We ran MS0 on IrIn4 (Im-3m) and found that its density of states within about 0.2 eV of the Fermi level is 0.784 states/eV per atom.
When LiCd₂InTe₄ (I4̄2m, no. 121) is calculated with HSE06, the calculated band gap is 2.00 eV.
When ScY₂Ga₂N₅ (Imm2, no. 44) is calculated with PET-OMAD-S (machine-learned potential) (remark: without LO-TO splitting), the highest zone-center phonon frequency is 643 cm⁻¹.
When carbon ditelluride (P3̄m1, no. 164) is calculated with rSCAN, the density of states within about 0.2 eV of the Fermi level is 0.598 states/eV per atom and the mean Fermi velocity is 7.047 10⁵ m/s.